1. dissociative (e,2e) reaction of gas-phase PN leading to N⁺ and atomic P, parent molecule: phosphorus mononitride: ωB97M-V//ωB97X-D3(BJ) (remark: not checked against measurements) 0 K thermochemical limit for the reaction 20.81 eV
2. 4H-SiC (P63mc), Re on Si's site, on the quasi-cubic site of Si, net spin 1 μB at charge +2 and 2 μB at charge +1: HSE06 (remark: such values missed their lab check) lattice relaxation energy in charge state +2, starting from the relaxed structure of charge state +1 0.33 eV, Huang–Rhys S of the final charge state +2 after a vertical transition at the geometry of charge state +1 3.8, effective phonon frequency ħΩ for charge state +2 in the +2/+1 configuration coordinate diagram 78 meV, lattice relaxation energy in charge state +1, starting from the relaxed structure of charge state +2 0.33 eV, Huang–Rhys S of the final charge state +1 after a vertical transition at the geometry of charge state +2 3.9, effective phonon frequency ħΩ for charge state +1 in the +2/+1 configuration coordinate diagram 79 meV
3. self-trapped holes (peroxide, charge state +2) in amorphous Ga-Zn-O (Ga:Zn = 1:5), on atoms within a few Å of an O site at the VBM, initial O–Zn bond lengths 1.89, 1.90 and 1.92 Å: DD-PBE0 (remark: a learned potential made the glass; not checked against measurements, and a related check on crystals missed; a single hole may be bound too weakly; one site in one model) effective correlation energy U -0.23 eV
4. clean (110) surface of NiAl, Mo atom (bonded to O and 4 Cl, and to Ni of the surface) of intact adsorbed MoOCl4, θ = 1.08 nm⁻²: PBEsol ΔSCF on r2SCAN+rVV10 geometries (remark: not checked against measurements; may be in another magnetic state; at best metastable, as a reacted form is lower; less sure for a transition metal in a compound) Mo 3d5/2 XPS chemical shift with respect to Mo bound to O and 4 Cl in gas-phase MoOCl4, aligned to the vacuum level by adding the adsorbate-free surface's work function -5.82 eV
5. a-InGaZnO4 (cooling rate 3 K/ps), O atom (neighbours Ga at 1.80 Å (which has 4 O), Zn at 1.94 Å (4 O), Zn at 1.95 Å (4 O)), quenched, defect-free, sample ID 1, 1 eV broadening applied, energy calibrant: measured ZnO peak: LAK with a full core hole on r2SCAN geometries (remark: not checked against measurements; a learned potential made the glass) absolute height of the 1st of 3 peaks in the oxygen K-edge absorption spectrum 0.84 Mb, O K-edge XANES peak height (absolute cross section, 2nd of 3 peaks) 1.00 Mb, σ_peak (O K-edge XAS, peak 3 of 3) 0.38 Mb
6. the gas-phase dissociative electron attachment e⁻ + InCl3(AsH3) → InCl3⁻ + AsH3: ωB97M-V//ωB97X-D3(BJ) (remark: not checked against measurements) 0 K thermochemical limit for the reaction -1.86 eV
7. Pd adatom on freestanding pristine 1H-MoS2 monolayer, biaxially stretched by 6%: r2SCAN+rVV10 (remark: this method missed its lab check) binding energy at the most stable site, relative to the free atom (positive = bound) 3.00 eV, transition-state energy for penetration relative to the free atom -0.78 eV, most favorable site energy measured from bulk palladium 1.44 eV, energy at the through-sheet saddle point with respect to bulk palladium 3.66 eV
8. N on O's site with added F near the interface of amorphous Al2O3 on amorphous InGaZnO4, 6.5 Å into the amorphous InGaZnO4 from interface 1: HSE06 (remark: one site in one model; includes a wider rearrangement of the stack; not checked against measurements) binding energy Eb referenced to an isolated F atom, positive for a bound state, with the defect charge unchanged at +2 2.43 eV, binding energy Eb referenced to an isolated F atom, positive for a bound state, with the defect charge unchanged at 0 3.95 eV
9. copper (Fm-3m), kink in a ledge lying along [011] on the (100) surface plane, using the kinked (29 -5 3) surface without reconstruction, kink separation 10.1 Å, terraces of width 9.1 Å: PBEsol drop in kink creation energy on geometry optimisation 27 meV, additional missing neighbours per kink compared with the unkinked step (within 3.03 Å) 1
10. zinc blende Al0.75Sc0.25N with B on 2.08% of the cation sites, stress-free, one quasi-random Al35Sc12BN48 cell: r2SCAN+rVV10 average effective coordination number of N 3.8, average length of bonds to N 1.920 angstrom
11. substitutional Cl at the O site in a-InGaZnO with In:Ga:Zn = 1:1:2, O site with In–O bonds of 2.04 and 2.17 Å and Zn–O bonds of 2.07 and 2.10 Å before substitution: HSE06 (relaxed in HSE06) (remark: a learned potential made the glass; not checked against measurements; one site in one model; includes a lasting rearrangement of the glass) reaction energy Er for occupying the vacant O site from ½Cl2 (charge state going from 0 to +1, electron chemical potential at the CBM, negative if downhill) -1.82 eV, reaction energy Er for occupying the vacant O site from ½Cl2 (charge state going from +2 to +1, electron chemical potential at the CBM, negative if downhill) -3.21 eV
12. titanium (P6_3/mmc), tensile loading in the [0001] direction, uniaxial stress state: r2SCAN (remark: in r2SCAN the structure is unstable, or nearly so, even before it's strained) strain energy at 45% tensile strain 786.7 meV atom⁻¹, strain energy at 47.5% tensile strain 845.1 meV atom⁻¹, strain energy at 50% tensile strain 902.7 meV atom⁻¹
13. gaseous SnBrI3, name: bromotriiodotin: PBE0-D3(BJ)//ωB97X-D3(BJ) (remark: not checked against measurements; probably a little low, as the bonds to iodine come out too short) vertical electron affinity (VEA) 1.84 eV, first VDE of the corresponding monoanion 3.14 eV
14. an O vacancy with added NH near the interface of amorphous SiO2 on amorphous InGaZnO4 (model 2), 2.3 Å into the amorphous InGaZnO4 from interface 1: HSE06 (remark: one site in one model; the passivant doesn't stay bonded at the defect) total spin magnetisation in charge state +3 1 μ_B, highest Hirshfeld atomic spin density, on N, q = +3 0.44 μ_B
15. gas-phase dissociative ionization e⁻ + Ga(C5Me5)Me2 → GaMe2⁺ + C5Me5 + 2 e⁻: ωB97M-V//ωB97X-D3(BJ) (remark: not checked against measurements) 0 K thermochemical limit for the reaction 8.56 eV
16. the aqueous cleavage of the Ga-N bond of Ga(OH)2(H2O)-NH2 (a cluster model of GaN) by H3PO4, 3 further explicit waters, etchant at 1 mol/L, a path on which the metal first binds the new group: ωB97M-V/SMD//B3LYP-D4 (remark: this method missed its lab check; the change with temperature is unreliable; the metal has fewer neighbors than in many solids, so may react far more easily than its film; the metal may hold too few waters; ωB97M-V's barriers on metals are below measured ones) ΔG‡(80 °C, largest rise from reactants or any earlier minimum) 50.3 kJ mol⁻¹, log10(k_Eyring/s⁻¹) per bond at 80 °C with 1 mol/L etchant 5.4, ΔG‡(160 °C, largest rise from reactants or any earlier minimum) 55.2 kJ mol⁻¹, log10(k_Eyring/s⁻¹) per bond at 160 °C with 1 mol/L etchant 6.3
17. SiH4 adsorbed on the Mo(110) surface precovered with 10.7 × 10^14 Si atoms/cm², slab cell with a surface area of 1.12 nm²: rev-vdW-DF2 (remark: this method missed its lab check on clean surfaces; an adsorbed state may be short-lived; it may split as it lands; it binds differently on the clean surface) E_ads − E_ads(clean surface), positive if weaker 2.20 eV
18. pair of neutral C and Zn atoms in vacuum, lowest-energy electronic solution found, classical scattering integral over the repulsive part of the pair potential, C impact on Zn at rest, energy as E_lab: scalar-relativistic r2SCAN (remark: not checked against measurements) −(1/N)(dE/dx)_n at E = 118 eV 62.9 eV Å², −(1/N)(dE/dx)_n at E = 355 eV 104 eV Å², −(1/N)(dE/dx)_n at E = 1184 eV 165 eV Å², −(1/N)(dE/dx)_n at E = 3551 eV 205 eV Å²
19. HfZrO4 (P21), interstitial P, an ordered alloy, in the growth that favours it most, with chemical potentials relative to the elements of 0 eV for P: r2SCAN with HSE06 band edges (remark: a lower state may be missing; the guest may have taken a host atom's site; not checked against measurements) E_f(q = -3, EF = E_VBM) 17.52 eV
20. amorphous Si3N4 surface with 4.3 NH2 nm⁻² and 4.3 NH nm⁻², reaction [C6H3N3]H* + RuO4 → [C6H3N3]ORuO2(OH)* at a full inhibitor layer of benzotriazole (bound by benzotriazole + NH2* → C6H4N3* + NH3; 3.4 per nm²), at a gas pressure of 10 Pa, in a 1.16 nm² simulation cell: transition-state theory on r2SCAN+rVV10 (remark: not checked against measurements; its edge-sharing tetrahedra may be unusually reactive; one patch of a glass that a learned potential made; the slab has a lower form; with estimated vibrations) log10(r_net / s⁻¹) per site at 150 °C, competing reactions neglected -3.2, log10(r_net / s⁻¹) per site at 250 °C, competing reactions neglected -2.5, log10(r_net / s⁻¹) per site at 350 °C, competing reactions neglected -2.0
21. gaseous S2, name: disulfur: PBE0-D3(BJ)//ωB97X-D3(BJ) ionization energy (adiabatic) 9.55 eV
22. gaseous RhH(Me-amd)(OH)(CO), Me-amd: N,N'-dimethylacetamidinate: ωB97X-D3(BJ) electric dipole magnitude 3.71 D
23. Cu single atom + V_S(top) in free-standing 1H-MoS2 monolayer: r2SCAN+rVV10 (remark: not checked against measurements) out-of-plane diffusion barrier across the sheet from the top side, from the landing site 4.88 eV, activation energy for passing through the sheet from below, starting from the landing site 3.93 eV
24. the reaction SiH4* + Cl* → SiH3* + HCl* on Si-terminated Mo3Si(110): harmonic transition-state theory on optB88-vdW//rev-vdW-DF2 (remark: the same calculation in rev-vdW-DF2 missed its lab check on barriers) common logarithm of the rate constant of the forward reaction in s⁻¹ per site, at 200 °C and unit coverages -0.1, common logarithm of the rate constant of the forward reaction in s⁻¹ per site, at 300 °C and unit coverages 2.3, common logarithm of the rate constant of the forward reaction in s⁻¹ per site, at 400 °C and unit coverages 4.0, base-10 logarithm of the per-site reverse rate constant in s⁻¹ at 300 °C and unit coverages 10.1
25. clean (100) surface of MgO, reaction Mg* + WF6(g) → [1 W in Mg's place, with 4 F adsorbed]* + MgF2(g) at a top Mg atom (originally bonded to 5 O), 1.41 nm² slab cell: RPBE//r2SCAN+rVV10 (remark: not checked against measurements; the new atom lies far from the old one's site) conversion reaction energy -1.05 eV
26. amorphous HfO2 with 6.7 OH per nm², reaction C3H7O* → C3H6 + O* + H* at a full inhibitor layer of isopropanol (bound by iPrOH + OH* → C3H7O* + H2O; 5.0 per nm²), 1.19 nm² cell: optB88-vdW//r2SCAN+rVV10 (remark: r2SCAN+rVV10 missed its lab check on layers' densities and losses; a lower path may exist; one patch of a glass that a learned potential made) activation barrier 1.77 eV
27. low quartz (silicon(IV) oxide), Sn–vacancy complex (Sn_Si–V_O), charge 0, atom: Sn with 3 O at 1.95 to 1.97 Å and 1 Si at 2.59 Å, part of the defect: r2SCAN ground-state q_Bader(Sn) 1.75 e
28. a-InGaZnO (In:Ga:Zn = 3:1:2), O atom (neighbours Zn at 2.06 Å (which has 4 O), In at 2.09 Å (6 O), In at 2.22 Å (5 O), In at 2.29 Å (7 O); 3.32 Å from the defect) at an O vacancy (charge +1; the missing O was bonded to 1 In and 2 Zn; nearest metals In at 2.0 Å, Zn at 2.1 Å, Zn at 2.2 Å, In at 3.3 Å and Ga at 3.5 Å): r2SCAN (remark: a learned potential made the glass; this form is never the stable one in HSE06) atomic s spin population ρs in the PAW sphere 0.003 electrons, p-projected spin density integrated over the atomic PAW sphere 0.041 electrons
29. rupture of the Si–N linkage of Si(NH2)3–NHSiH3 (a molecular model of silicon nitride) on reaction with the F⁻ ion in water, plus 3 explicit H2O, etchant conc. 1 M, proceeding associatively: DLPNO-CCSD(T)/CBS//B3LYP-D4 plus ωB97M-V/SMD solvation (remark: this method missed its lab check) relative Gibbs energy of the pre-reactive complex (25 °C, separated reactants as zero) 27.4 kJ mol⁻¹, activation free energy from the separated reactants to the first transition state (Si–F bond formation) at 25 °C 74.9 kJ mol⁻¹, relative Gibbs energy of intermediate 1 (adduct, 25 °C, separated reactants = 0) 51.0 kJ mol⁻¹, Gibbs free energy change from the isolated reactants to the second transition state (hydrogen transfer) at 25 °C 80.4 kJ mol⁻¹, second-intermediate free energy referenced to the free reactants (adduct, 25 °C) 76.1 kJ mol⁻¹, ΔG‡ for Si-N bond cleavage via TS3 measured from the separated reactants at 25 °C 92.0 kJ mol⁻¹
30. freestanding (100)-oriented antipolar Pbca ZrO2 thin film with a thickness of 6 cation layers, 1 adsorbed HF per face per 27 Å² surface unit cell, indices based on a 10.1 × 5.3 × 5.1 Å unit cell: one-shot HSE06 on r2SCAN+rVV10 orbitals and geometries (remark: not checked against measurements; sensitive to the arrangement of H; the k-mesh can miss a band edge) χ (bulk CBM, two-surface average) 3.50 eV
31. elemental ruthenium (P6_3/mmc), Cu solute–vacancy exchange jump into a neighboring Ru site, hop length 2.7 Å, hop vector (1, 1, 0) in units of the lattice vectors a, b, c: r2SCAN (remark: not checked against measurements) activation barrier for the jump 1.16 eV
32. elemental silicon-I, N–Sn complex (N_Si–Sn_Si), charge state 0, C_3v symmetry: PBEsol at r2SCAN's lattice average N–Si bond length (3 bonds of the defect N, 64-site supercell, single k-point) 1.930 angstrom